First-principles data

Compound; Space group; Method; Frequency of the lowest Γ-point optical mode (negative values denote imaginary frequencies) [cm^-1]
monoclinic PdAu; C2/m; PBEsol; 74.85